DFT results

| Crystal | System | Functional | Remark | Lattice constant a [Å] | Lattice constant c [Å] |
|---|---|---|---|---|---|
| B-substituted GaN in the layered hexagonal phase, kept flat, with B at 20.8% cation-site occupancy | no applied stress, one SQS realization with cell contents Ga$_{38}$B$_{10}$N$_{48}$ | LDA | not checked against measurements | 3.058 | 5.263 |